DFT results

| formula | case | method | remark | result |
|---|---|---|---|---|
| GaAs(110) (clean surface) | O atom (bonded to H and C) of intact adsorbed HCOOH, coverage 0.74 × 10¹⁴ cm⁻² | r2SCAN+rVV10 | - | O–H bond length 1.00 angstrom; O–C bond length 1.30 angstrom; height relative to the topmost heavy atom of the surface before adsorption 2.5 angstrom |
| hydroxylated α-Al2O3(0001) (15.3 bridging OH/nm²) | O atom (in a molecule with no bond to the surface; bonded to H and C; donating an H bond to O) of intact adsorbed tBuCOOH, coverage 0.73 × 10¹⁴ cm⁻² | r2SCAN+rVV10 | - | O–H bond length 1.04 angstrom; O–C bond length 1.32 angstrom; H···A contact length of the donated hydrogen bond (A = O) 1.48 angstrom; height relative to the topmost heavy atom of the surface before adsorption 2.3 angstrom |
| bare β-Ga2O3(010) | O atom (bonded to H and C, and to Ga of the surface; donating an H bond to O) of intact adsorbed iPrOH, coverage 0.73 per nm² | r2SCAN+rVV10 | the surface is metastable, as it has a lower form | O–H bond length 1.04 angstrom; O–C bond length 1.47 angstrom; oxygen–gallium bond distance to the surface 1.94 angstrom; H···A contact length of the donated hydrogen bond (A = O) 1.50 angstrom; height relative to the topmost heavy atom of the surface before adsorption 1.3 angstrom |
| OH-terminated m-ZrO2(-111) (4.5 bridging OH nm⁻²) | surface O atom (bonded to H and Zr, and to Mo of the adsorbate; 0.2 Å above the adsorbate-free surface's top heavy atom) beside intact adsorbed MoOCl4, coverage 0.75 × 10¹⁴ cm⁻² | r2SCAN+rVV10 | a bond of the surface opens | O–H bond length 0.97 angstrom; O–Zr bond length 2.17 angstrom; surface–adsorbate O–Mo bond length 2.06 angstrom |